single Nb atom adsorbed at a close-packed step of Ag(100) by transition-state theory on r²SCAN+rVV10 (remark: this method missed its lab check on barriers; the adatom is metastable, as it's lower once it enters or rearranges the surface) → ledge-diffusion hop rate per path along the step bottom at 25 °C 4.5e+06 s⁻¹, ledge-diffusion hop rate per path along the step bottom at 100 °C 6.4e+07 s⁻¹, ledge-diffusion hop rate per path along the step bottom at 250 °C 1.3e+09 s⁻¹, ledge-diffusion hop rate per path along the step bottom at 400 °C 7.2e+09 s⁻¹
fluorine-passivated Si(100)-2×1 surface with one fluorine atom on each dimer atom, etch step (*Si)2(*SiF)SiF + Cl2(g) → (*Si)2SiClF + *SiClF (Cl2 breaking the Si-Si dimer bond), A_cell = 1.18 nm² by HSE06-D3(BJ)//r²SCAN+rVV10 (remark: its k-points omit Γ, so the gap may be too wide) → calculated gap between the highest occupied and lowest unoccupied levels of the thin slab before reaction, including surface states 1.88 eV, energy of the highest occupied state of the initial slab, referenced to vacuum -7.13 eV, vacuum-aligned LUMO level of the starting slab -5.25 eV, calculated transition-state bandgap of the thin slab with surface states 1.70 eV
SiH3N(CH3)2 adsorbed on Si-terminated NbSi2(10-12) precovered with 3.9 CH3O per nm², 1.53 nm² cell by rev-vdW-DF2 (remark: an adsorbed state may be short-lived) → minimum adsorbate–surface N–Si distance 1.99 Å, minimum adsorbate–surface Si–Nb distance 2.60 Å, nearest-neighbour distance from adsorbate Si to surface Si 2.75 Å, minimum adsorbate–surface H–Nb distance 1.87 Å, d_C–N of the adsorbed species 1.48 Å, d_N–Si of the adsorbed species 1.90 Å
the gas-phase oxidative addition IrCl(CO)2 + CH3OH → IrH(CH3O)Cl(CO)2 by transition-state theory with Eckart tunneling on r²SCAN-D4//ωB97X-D3(BJ) (remark: the same calculation in ωB97M-V missed its lab check on rates; may be far slower at low pressure; the pair may be trapped as a complex) → log₁₀ of the rate coefficient in cm³ molecule⁻¹ s⁻¹ at 100 °C in the high-pressure limit -16.9, log₁₀ of the rate coefficient in cm³ molecule⁻¹ s⁻¹ at 200 °C in the high-pressure limit -16.4, log₁₀ of the rate coefficient in cm³ molecule⁻¹ s⁻¹ at 300 °C in the high-pressure limit -16.1, log₁₀ of the rate coefficient in cm³ molecule⁻¹ s⁻¹ at 400 °C in the high-pressure limit -15.8
amorphous In-Ga mixed oxide with a molar In-to-Ga ratio of 2:1, In atom (bonded to 6 O at 2.11 to 2.39 Å), undefected host, quenched structure no. 8 by HSE06 on r²SCAN geometries (remark: such values missed their lab check, which had only other elements; a learned potential made the glass) → ¹¹⁵In C_Q -225 MHz
rearranged form of amorphous Al2O3 with F, then modified (O replaced by 2 F: 5.4 per nm²), recoil ejection of AlF from the surface, 13.33 eV recoil along the outward surface normal applied to AlF as a unit, bridging ligands included, 1 Al-O, 3 Al-F and 1 F-Al surface bonds, Al 2.14 Å beneath the topmost atom, 1.11 nm² supercell, T = 0 K, single MD trajectory, fragment taken as the kicked atoms with any ligands carried along, less any that detached by r²SCAN molecular dynamics (remark: a learned potential made the glass) → sum of the atomic-sphere magnetic moments of the departing fragment at 91.34 fs 0.00 μ_B, sum of the atomic-sphere magnetic moments of the departing fragment at 117.52 fs 0.00 μ_B, sum of the atomic-sphere magnetic moments of the departing fragment at 278.93 fs 0.00 μ_B
F at the coincidence-site-lattice (CSL) interface of Cu(111) and trigonal Ta2N(0001) with Ta termination, substituting for Cu on the interface plane, one solute atom per 0.72 nm², matched at 13:9 surface cells, rotated by 13.9°, Ta2N strained by -1.2% and -1.2% by r2SCAN (remark: not checked against measurements; an idealized interface, with no sites tried inside the Ta2N) → ΔE_seg (bulk Cu substitutional reference, negative = exothermic segregation) -0.75 eV
Q³ α-cristobalite SiO2(101) surface (4.9 SiOH nm⁻²), band of the antisymmetric Si-O stretch of O bonded to two Si (one mode per cell) at the reacting site before the step O-SiMe3* + SiH2(NEt2)2 → O-SiH2(NEt2)* + SiMe3(NEt2) (earlier: SiMe3(NMe2) binds at O-H and loses NMe2 as HNMe2), 1.6 nm² per periodic cell by PBEsol (remark: not checked against measurements; rough, from few k-points) → IR intensity per cell summed over both in-plane directions 14 km/mol
SiCl4 adsorbed on Si-terminated IrSi(011) (axes b < a < c) precovered with 19.1 Ir per nm², 1.57 nm² cell by optB88-vdW//rev-vdW-DF2 (remark: the same calculation in rev-vdW-DF2 missed its lab check on clean surfaces; the surface itself rearranges) → adsorption energy E_ads (negative = bound) -0.71 eV
the reaction AlCl3* → AlCl2* + Cl* on Al/Ni-terminated NiAl(110) precovered with 3.7 (Cp) per nm², 1.64 nm² cell by harmonic transition-state theory on optB88-vdW//rev-vdW-DF2 (remark: the same calculation in rev-vdW-DF2 missed its lab check on clean surfaces' barriers; an adsorbed state may be short-lived; the saddle has no imaginary mode on a rigid slab; may be too fast, as any rise to the separated fragments isn't counted) → log10(k_f/s⁻¹) at 200 °C -2.1, log10(k_f/s⁻¹) at 300 °C 0.3, log10(k_f/s⁻¹) at 400 °C 2.0
bare monoclinic HfO2(001), surface O atom (bonded to Hf, and to Si of the adsorbate; 0.8 Å above the adsorbate-free surface's top heavy atom) beside reacted Si2Cl6 (split into Cl4Si2 (on O) and 2 × Cl (on Hf)), coverage 0.95 per nm² by r²SCAN+rVV10 (remark: the surface is metastable, as it has a lower form; other products may be lower) → oxygen–hafnium bond length 1.94 Å, distance from surface O to the bonded Si atom of the adsorbate 1.61 Å
O2Zr [P42/nmc, tetragonal], tetragonal structure, uniaxial tension along [110], other stresses relaxed by r2SCAN (remark: this method missed its lab check; in r2SCAN an instability sets in before the peak) → ideal tensile strength (first maximum of the true stress) 97.1 GPa, σ_ideal/E 0.226
adsorbed CF2CCHC(CF2)OH on θ-CuAl2(101) with mixed Al/Cu termination by detailed balance with unit sticking on rev-vdW-DF2 (remark: this method missed its lab check on binding energies) → log10 k_des (s⁻¹) at 200 °C -4.6, log10 k_des (s⁻¹) at 300 °C -0.4, log10 k_des (s⁻¹) at 400 °C 2.5
the reaction Ir(C2H4)2(acac)* → Ir(CH3C(O)CC(CH3)O)(C2H4)2* + H* on Ir(111) precovered with 5.0 C2H5 per nm², 1.61 nm² cell, acac: acetylacetonate by rev-vdW-DF2 (remark: this method missed its lab check on clean surfaces' barriers; the barrier may be far too high, as the top wasn't joined to the reactant; no saddle, as the path falls straight to the products) → maximum energy along the proposed reaction path, relative to the adsorbed reactant 2.47 eV
amorphous As2Se3, one Ar atom by PBE0-D3(BJ) on r²SCAN+rVV10 geometries (remark: not checked against measurements; a learned potential made the glass) → insertion energy at the most favorable site (from the gas phase, negative when bound, median across 5 cells) -0.08 eV
anatase O2Ti, Cu-on-Ti substitution (Cu_{Ti}), net magnetization 3 μB (q = 0), 2 μB (q = -1) by HISS (remark: the same atoms are lower as another defect; the host also self-traps holes; such values missed their lab check) → vertical valence-band-to-defect transition energy, initial charge 0 2.51 eV
ordered Hf0.5Zr0.5O2 [Pc, monoclinic], Si-Si pair (Si_{Hf}–Si_{Hf}), polar orthorhombic phase, Hf and Zr in alternate (001) planes, charge 0, C1 symmetry, local vibrational mode: the highest of 3 found about its light atoms, mostly of atoms other than the defect's Si and Si by r2SCAN (remark: its lab check passed, but had no case like this; may lie within the host's longitudinal optical band) → harmonic wavenumber ν̃ 828 cm⁻¹, harmonic frequency calculated in the 96-atom host supercell with one k-point 833 cm⁻¹, mode wavenumber in the harmonic approximation when both Si atoms in the defect are ³⁰Si rather than ²⁸Si 827 cm⁻¹, harmonic wavenumber after ¹⁶O → ¹⁸O isotopic substitution of one oxygen atom 1.71 Å from the defect's silicon 806 cm⁻¹
4H-CSi [P63mc, hexagonal], Sc-O pair (Sc_{Si}–O_{i}), 4H structure, charge state -3, at the silicon site coordinated by 4 carbon atoms at 1.88 to 1.89 Å by r2SCAN → C Bader charge (mean of 3 atoms, 2.1 Å from defect centre) -2.64 e, Si Bader charge (mean of 3 atoms, 2.3 Å from defect centre) 2.81 e, Bader effective charge of an individual C atom at a distance of 2.9 Å from the defect center -2.70 e, C Bader charge (mean of 2 atoms, 3.0 Å from defect centre) -2.71 e, Bader effective charge of an individual C atom at a distance of 3.1 Å from the defect center -2.70 e, Si Bader charge (mean of 2 atoms, 3.3 Å from defect centre) 2.74 e
RhSi [Pnma, orthorhombic], I interstitial migration, I replacing Si at rest, the Si atom expelled, D along [100] (slowest direction) by RPBE + harmonic transition-state theory on rescaled r²SCAN geometries and vibrations (remark: not checked against measurements; the lowest interstitial has a host atom off its site, which may take a high barrier to reach; the small cell strains the interstitial, raising its energy; the small cell strains the saddle, raising its energy; one saddle of the network is mostly a move of host atoms, with an assumed prefactor; a lower path may have been missed; most of the impurity would be trapped at vacancies, so a measured diffusivity would be lower) → log₁₀ D (D in m²/s) at 100 °C -43.4, log₁₀ D (D in m²/s) at 400 °C -27.0, log₁₀ D (D in m²/s) at 800 °C -19.4, apparent activation energy of the diffusion coefficient at 400 °C 2.73 eV, log10 of the diffusion pre-exponential factor D_0 (m²/s) at 400 °C -6.6
amorphous In-Zn mixed oxide with a molar In-to-Zn ratio of 5:1, O atom (bonded to 2 In and 1 Zn; to 2 In and 2 Zn without the defect; 2.81 Å from the defect) at interstitial H (charge -1; as a hydroxyl; nearest metals In at 2.4 Å, In at 2.7 Å, In at 2.8 Å, In at 2.8 Å and Zn at 3.2 Å) by LAK on r²SCAN geometries (remark: such values missed their lab check; a learned potential made the glass; it may ionize in a larger cell; metals trap two of the electrons, and in HSE06 such forms are almost never as stable as charge +1; includes a lasting rearrangement of the glass) → ¹⁷O NMR quadrupolar coupling parameter C_Q 3.15 MHz
the reaction MoBr4* → MoBr3* + Br* on Mo(110) precovered with 10.7 O per nm², 1.12 nm² cell by harmonic transition-state theory on rev-vdW-DF2 (remark: this method missed its lab check on clean surfaces' barriers; the layer has a lower arrangement that the search missed; the layer rearranges into a higher form than its reference, and a lower one may exist; may be too fast, as any rise to the separated fragments isn't counted) → log10 γ (reaction probability per gas-phase collision with the surface, no blocking by the layer, 300 °C) 0.0
Ga2O3 with an amorphous structure, O atom (bonded to 3 Ga at 1.85 to 1.90 Å), undefected host, quenched structure no. 5 by HSE06 on r²SCAN geometries (remark: such values missed their lab check; a learned potential made the glass) → ¹⁷O NMR quadrupolar coupling parameter C_Q 6.28 MHz
wurtzite GaN [P63mc], Mn on Ga's site next to interstitial Be, charge +1, spin 5/2, about Cs symmetry, nucleus: N with 1 Be at 1.66 Å, 3 Ga at 1.98 to 2.06 Å and 1 Mn at 2.18 Å, 2.18 Å from the atom with the most spin, mean of 2 alike by HSE06 → isotropic ¹⁴N hfcc 2.85 MHz, dipolar hyperfine coupling T of ¹⁴N (A∥ = A_iso + 2T) 0.45 MHz, quadrupolar coupling constant C_Q for nitrogen-14 -1.18 MHz, η_Q 0.40, spin-up minus spin-down electron count in the atom's Voronoi cell 0.063 electrons, site-projected net spin of s character (PAW sphere) 0.005 electrons
bare θ-TaN(0001), ending in Ta, surface Ta atom (bonded to H and 3 N, and to O of the adsorbate; level with the adsorbate-free surface's top heavy atom; one of 2 alike) beside reacted EtOH (split into C2H5O (on Ta) and H (on Ta)), adsorption density 1.12 nm⁻² by PBEsol ΔSCF on r²SCAN+rVV10 geometries (remark: its lab check passed, but had no case like this; the surface is metastable, as it has a lower form; its calibration, in a metal, may not carry over; other products may be lower) → Ta 4f7/2 binding energy (referenced to the Fermi level, calibrated to one measured line) 23.00 eV
AsGa, As-Te pair (As_{Ga}–Te_{As}), charge 0, spin 1/2, about C3v symmetry, nucleus: As with 4 Ga at 2.44 to 2.45 Å, 5.53 Å from the atom with the most spin, mean of 3 alike by HSE06 (remark: the isotropic part lacks core polarization; in a test radical the isotropic part was over 25% off the all-electron value) → ⁷⁵As hyperfine principal component A_1 (ordered by increasing magnitude) 48.2 MHz, ⁷⁵As A-tensor principal value (second largest in magnitude) 49.4 MHz, ⁷⁵As principal hyperfine coupling constant of largest magnitude 60.2 MHz
Al3Zr (101) [I4/mmm, tetragonal], D023 structure, 15.6 Å slab, with a stepped cut in a cell of 8.00 × 9.06 Å at 77°, on one of the slab's two faces, for the Al atom 0.43 Å below the outermost atom by r2SCAN → net Bader charge, the lower of its 2 different values -0.25 e, QTAIM charge (higher of the 2 different values it takes) -0.24 e, d_min(Al-Al), lower of 2 distinct values 2.59 Å, d_min(Al-Al), higher of 2 distinct values 2.593 Å
interstitial H in amorphous In-Ga-Mg oxide (In:Ga:Mg = 1:1:1), mean over sites by HSE06 + transition-state theory with r²SCAN prefactors (remark: a learned potential made the glass; not checked against measurements; only 9 of 18 sites gave a value; a larger cell would probably lower r2SCAN's barrier at some sites) → lg(k/s⁻¹) at 100 °C of the lowest-barrier reaction turning metal-bound H into hydroxyl, q = -1 -1.3, lg(k/s⁻¹) at 250 °C of the lowest-barrier reaction turning metal-bound H into hydroxyl, q = -1 2.8, lg(k/s⁻¹) at 400 °C of the lowest-barrier reaction turning metal-bound H into hydroxyl, q = -1 5.1
thermal ALD of Ru on Ru(10-15) from Ru(cymene)(chd), then O2, doses: 10 Pa for 2 s then 100 Pa for 10 s, with 5 s purges, chd: 1,3-cyclohexadiene, cymene: p-cymene by a mean-field microkinetic model on optB88-vdW//rev-vdW-DF2 (worse than guessing on published processes) (remark: this model missed its lab check; every site acts as a step edge in the model; the precursor already loosens a ligand as it lands; the model has no sink for the precursor's carbon, so any that stays limits growth; saturation is unsure, as dense layers rebuild the surface; unlimited, CVD-like growth from an endless supply of gas; not yet steady) → net GPC (Ru, 300 °C) 140 atoms/nm²
atomic O adlayer on the stepped Rh(211) surface, 5.6 at./nm² of O by RPBE on rescaled rev-vdW-DF2 geometries (remark: the same calculation in rev-vdW-DF2 missed its lab check on pure metals) → average binding energy per O with μ_O = E(H2O, g) − E(H2, g), negative if exothermic 0.67 eV
bixbyite In2O3, Be-on-In substitution (Be_{In}), C2 In site, q = +3, off-center Be after relaxation by r2SCAN → shortest Be–O distance among the neighbors of Be and of its initial site 1.59 Å, radial force constant for the shortest Be–O contact (counting O atoms neighbouring Be or its unrelaxed site) 7.7 eV/Å², interatomic distance from Be to its 2nd nearest O among the neighbours of Be and of its original site 1.63 Å, spring constant for stretching between beryllium and the 2nd closest oxygen atom adjacent to it or to its initial position 5.3 eV/Å², beryllium–oxygen separation (3rd closest O atom neighbouring Be or its initial position) 1.63 Å, Be–O bond-stretching force constant (3rd closest O atom among the neighbours of Be and of its original site) 5.8 eV/Å²
a shorted capacitor of wurtzite Al0.67Sc0.33N (0001) on Pt(111) and under Au(111), 8 cation planes thick, ordered alloy with zigzag chains of the rarer cation, fcc Pt and fcc Au strained to fit the film, abrupt single-domain model, at the top electrode by LDA on r²SCAN+rVV10 geometries (remark: the same calculation in r2SCAN+rVV10 missed its lab check; includes any change in the interface's bonding) → change in the interfacial barrier E_C − E_F on ferroelectric switching (P away from minus toward the electrode) 0.77 eV
defect complex of W_Zn and H near the interface of amorphous HfO2 on amorphous InGaZn4O7, distance from interface 1 into the amorphous HfO2: 0.3 Å by r2SCAN (remark: one site in one model; shallow levels aren't counted; the passivant doesn't stay bonded at the defect; includes a wider rearrangement of the stack) → most stable charge state over the full E_F range of the a-InGaZn4O7 bandgap 5 e